Calculated properties

Task: estimate the r2SCAN result for CrBi2S4 (C2/m).
Answer: ρ × λ (worst axis) 707 ×10⁻¹⁶ Ω m² and transport spin polarization 100 %

Task: estimate the r2SCAN result for MnLa2Ge4 (Amm2).
Answer: ρ × λ (worst axis) 64.4 ×10⁻¹⁶ Ω m²

Task: estimate the r2SCAN result for SnZr5 (Cmmm).
Answer: ρ × λ (worst axis) 25.1 ×10⁻¹⁶ Ω m²

Q: What does r2SCAN give for Al4CoY2Ge2 (I4/mmm)?
A: The ρ × λ (worst axis) is 121 ×10⁻¹⁶ Ω m².